Calculations on Sr3ZnO4 in No. 121 with SevenNet-0 (machine-learned potential) yield an enthalpy of formation of -2.30 eV per atom.